Simulation summary

We ran r2SCAN+U on β-nickelous oxalate and found that its energy separation to the next valence band of the same spin is 0.00 eV.
When monoclinic Cr(BF4)Cl (space group C2/m, no. 12) is calculated with r2SCAN+U+rVV10, the energy separation to the next valence band of the same spin is 0.37 eV.
We ran r2SCAN meta-GGA on orthorhombic MgMnZrS4 (space group Imma, no. 74) and found that its energy separation to the next valence band of the same spin is 0.00 eV.
When trigonal Li2UI6 (space group P-31m, no. 162) is calculated with r2SCAN+rVV10, the energy separation to the next valence band of the same spin is 0.00 eV.
We ran r2SCAN+U on MgFeInO4 (space group Imma) and found that its energy separation to the next valence band of the same spin is 0.09 eV.
We ran r2SCAN+U+rVV10 on CsCrSn2Br8 (space group P-1) and found that its energy separation to the next valence band of the same spin is 0.06 eV.
We ran r2SCAN meta-GGA on TlRuF6 (space group R-3m) and found that its energy separation to the next valence band of the same spin is 0.47 eV.
When monoclinic Rb2Tb2NpS6 (space group C2/m, no. 12) is calculated with r2SCAN+rVV10, the energy separation to the next valence band of the same spin is 0.02 eV.
When orthorhombic Cs4As3 (space group Cmcm, no. 63) is calculated with r2SCAN+rVV10, the energy separation to the next valence band of the same spin is 0.00 eV.
We ran r2SCAN meta-GGA on trigonal InGaIrO6 (space group P-31c, no. 163) and found that its energy separation to the next valence band of the same spin is 0.04 eV.
We ran r2SCAN+rVV10 on triclinic C22H28MnN6O10S2 (space group P-1, no. 2) and found that its energy separation to the next valence band of the same spin is 0.36 eV and its separation of the valence-band edges of the two spin channels is 1.60 eV.
We ran r2SCAN+rVV10 on monoclinic K2PbNpS4 (space group P2/m, no. 10) and found that its energy separation to the next valence band of the same spin is 0.22 eV.
When monoclinic RbBa2VF8 (space group P2/m, no. 10) is calculated with r2SCAN+U, the energy separation to the next valence band of the same spin is 0.00 eV and the separation of the valence-band edges of the two spin channels is 2.28 eV.
We ran r2SCAN+rVV10 on trigonal Li2PaBr6 (space group P-31m, no. 162) and found that its energy separation to the next valence band of the same spin is 2.36 eV and its separation of the valence-band edges of the two spin channels is 2.37 eV.
We ran r2SCAN+rVV10 on RbPuTe4 (space group P4/nbm) and found that its energy separation to the next valence band of the same spin is 0.00 eV.
When triclinic Co(PF6)2 (space group P-1, no. 2) is calculated with r2SCAN+U+rVV10, the energy separation to the next valence band of the same spin is 0.00 eV.
We ran r2SCAN meta-GGA on cubic Na6VH8 (space group Fm-3m, no. 225) and found that its energy separation to the next valence band of the same spin is 0.00 eV.
We ran r2SCAN+U on triclinic Sr5Ti5O13 (space group P-1, no. 2) and found that its energy separation to the next valence band of the same spin is 0.41 eV.
When orthorhombic Na2MnCl4 (space group Pbam, no. 55) is calculated with r2SCAN+U, the energy separation to the next valence band of the same spin is 0.00 eV.
When tetragonal Gd2NiO4 (space group I4/mmm, no. 139) is calculated with r2SCAN+U, the energy separation to the next valence band of the same spin is 0.70 eV.
When GdNbO4 (space group P2/c) is calculated with r2SCAN meta-GGA, the energy separation to the next valence band of the same spin is 0.12 eV.
When monoclinic Ag3OsF8 (space group P2, no. 3) is calculated with r2SCAN+rVV10, the energy separation to the next valence band of the same spin is 0.70 eV.
We ran r2SCAN+U on PbFe3(PO4)(SO4)(OH)6 (space group R3m) and found that its energy separation to the next valence band of the same spin is 0.04 eV.
We ran r2SCAN+rVV10 on orthorhombic FrZnCmS3 (space group Cmcm, no. 63) and found that its energy separation to the next valence band of the same spin is 0.00 eV.